tetragonal Pb₅GeSe₃S₃ in P4/mmm, tetragonal; PET-MAD-S 1.6 (machine-learned potential); lowest Γ-point phonon frequency excluding acoustic modes (imaginary reported as negative): -120.3 cm^-1